Simulation summary

We ran HSE06 on barium zincate (BaZnO2) (P3121) and found that its electron complexity factor (HSE06) is 1, its HSE06 conduction-band effective mass in the light-mass direction is 0.37 m_e, its m_e* (HSE06, heaviest direction) is 0.41 m_e, its smallest HSE06 direct gap between the first and second conduction bands near the band edge is 1.47 eV, its assured HSE06 conduction-band complexity factor is 1 and its assured HSE06 electron DOS effective mass is 0.39 m_e.

When the (112) surface of NaNdW2O8 (I-4) is calculated with r2SCAN, the r2SCAN molecular adsorption energy of H2 is -0.18 eV.

We ran r2SCAN on Tb2PdAg (P4/mmm) and found that its incompressibility is 84 GPa.

When CdAlSbTe (Pmm2) is calculated with r2SCAN+rVV10, the calculated band gap is 0.7 eV.

We ran r2SCAN+rVV10 on the (110) surface of α-gallium and found that its work function is 4.5 eV. Experimentally, Ga (Cmce) has a work function of 4.25 eV.

We ran HSE06 on RaBe(AsO4)F (Cc) and found that its calculated E_g^dir is 6.67 eV.

When an oxygen interstitial in Pd13B2 (P-1) is calculated with r2SCAN, the binding energy of a single interstitial O atom is -0.42 eV, the ΔV on adding one O atom is 12.5 Å^3 and the difference in total cell magnetic moment (with minus without one interstitial O atom) is 0.00 Bohr magnetons.

When RuIn3Al8Sb12 (P1) is calculated with r2SCAN+rVV10, the calculated density is 4.88 g cm⁻³, the energy relative to competing phases is 142 meV per atom and the cohesion energy is 3.38 eV/atom.

We ran r2SCAN on ruthenium(VIII) oxide (RuO4) (P-43n) and found that its rigidity modulus is 7 GPa and its Young's modulus E is 17 GPa.

We ran r2SCAN on Ba3SbBO3 (P63/mmc) and found that its mean atomic volume is 25 Å³/atom.

We ran HSE06+D3 on SnTe7S16 (R-3m) and found that its enthalpy of formation is 0.1 eV/atom.

When a cobalt interstitial in Sr3Ga2O6 (I4/mmm) is calculated with r2SCAN, against HSE06's band edges, the E_C − E_D is 0.29 eV and the energy separation between the deepest defect level and the nearest band edge is 0.44 eV.